r2SCAN+rVV10 gives a C atom (in C12H14O3Y; bonded to 3 H and C; one of 2 alike) of the adsorbed product of the step O-Y(MeCp)2* + O3 → O-Y(MeCp)(MeCpO3)* (earlier: Y(MeCp)3 binds at O-H and loses MeCp as MeCpH) on α-cristobalite SiO2(101) with 4.9 single silanols per nm² (coverage 0.61 per nm²) (remark: the product may have lower forms) a d(C–H) of 1.09 Å, a bond distance R(C–C) of 1.50 Å and a height relative to the topmost heavy atom of the surface before adsorption of 2.2 Å.

rev-vdW-DF2//r2SCAN+rVV10 predicts that the SF6/monoclinic HfO2(001) adsorption system, bare surface (coverage 0.95 per nm², intact) (remark: not checked against measurements; the surface is metastable, as it has a lower form) has an E_slab+ads − E_slab − E_ads,free of -0.24 eV.